First-principles data

1. trigonal Ca₂Al₂S₂Se₃ (space group P-3m1): DD-RSH-CAM calculated band gap 2.64 eV
2. monoclinic FeCo₃Pt (space group P2₁/m): HISS calculated band gap 0.00 eV
3. orthorhombic Cu₃Ag (space group Pmmn): HSE06 calculated band gap 0.00 eV
4. trigonal ZrTeSe (space group P-3m1), in the PdTeSe lattice: HSE06+D3(BJ) calculated band gap 0.00 eV
5. tetragonal KRuF₂Cl₂ (space group P4/mmm): PBEsol+DMFT calculated band gap 0.93 eV
6. trigonal Zr₂SnS₃Se₃ (space group P3m1): HSE12s calculated band gap 0.86 eV
7. Mg2ScTaO6 (space group R3): HSE06 calculated band gap 6.09 eV
8. GeO2 (space group I41/amd): LDA calculated band gap 2.04 eV [lab value: GeO2 (rutile, P42/mnm): optical gap = 5.35 eV (direct-allowed transition)]